Simulation summary

- Ta3Ni5 in P4/mmm: GGA-PBE density 12.75 g/cm³, energy above competing phases 64 meV/atom, cohesive energy 6.29 eV/atom, states at Fermi level 0.90 per eV per atom
- Y6Co2B in Immm: GGA-PBEsol density 5.56 g/cm³, states at Fermi level 0.91 per eV per atom
- ZrTa7NbS in P4/nmm: GGA-PBE density 13.31 g/cm³, energy above competing phases 52 meV/atom, cohesive energy 7.60 eV/atom, states at Fermi level 1.16 per eV per atom
- Mn2Ge in P6_3/mmc: r²SCAN density 7.00 g/cm³, energy above competing phases 29 meV/atom, cohesive energy 3.60 eV/atom, states at Fermi level 0.41 per eV per atom
- Ti6Al2CO in Fm-3m: r²SCAN density 4.33 g/cm³, cohesive energy 5.56 eV/atom, states at Fermi level 1.00 per eV per atom
- Mg6CoNi2 in C222: GGA-PBE density 3.46 g/cm³, energy above competing phases 16 meV/atom, cohesive energy 2.72 eV/atom, states at Fermi level 0.51 per eV per atom
- BaMn2Si2 in I4/mmm: r²SCAN density 4.86 g/cm³, energy above competing phases 31 meV/atom, cohesive energy 3.96 eV/atom, states at Fermi level 0.20 per eV per atom
- CsCl-type RhGa: r²SCAN density 10.59 g/cm³, cohesive energy 4.87 eV/atom, states at Fermi level 0.30 per eV per atom
- Li3Nb6O11 in P-3m1: r²SCAN density 5.38 g/cm³, cohesive energy 6.24 eV/atom, states at Fermi level 0.037 per eV per atom
- Sr4FeOS4 in R-3m: r²SCAN density 3.82 g/cm³, energy above competing phases 78 meV/atom, cohesive energy 4.83 eV/atom
- MnF3 in C2/c: r2SCAN+rVV10 density 3.76 g/cm³, energy above competing phases -91 meV/atom, cohesive energy 4.39 eV/atom, states at Fermi level 0.06 per eV per atom [measured: density = 3.701 g/cm³ (monoclinic, VF3 type, powder, 291 K, X-ray diffraction), cohesive energy = 4.12 eV per atom (heats of formation)]
- Sr2CrOsO6 in R-3: r2SCAN+rVV10 density 7.26 g/cm³, energy above competing phases -93 meV/atom, cohesive energy 5.83 eV/atom